compound & symmetry & theory & remark & formation enthalpy [eV atom⁻¹] \\
\hline
AlGa3Sn4Te4 & Pm & DFT (LDA) & doubtful: it includes the strain energy of another functional's geometry & -0.17 \\
Nb$_{2}$V$_{2}$C$_{3}$ & C2/m, No. 12 & SCAN+rVV10 & doubtful: it includes the strain energy of another functional's geometry & -0.67 \\